DFT results

## InGaZnO4 (amorphous, low density, 5.53 g/cm³), O atom (bonded to 2 In and 1 Ga; 2.64 Å from the defect) at interstitial H (charge -1; as a hydroxyl; nearest metals Ga at 2.4 Å, In at 2.6 Å, In at 2.7 Å, Ga at 2.7 Å and Ga at 2.9 Å)
HSE06 on r2SCAN geometries results
remark: such values missed their lab check; a learned potential made the glass; metals trap two of the electrons, and in HSE06 such forms are almost never as stable as charge +1
electric quadrupole coupling constant C_Q of the O-17 nucleus: 4.05 MHz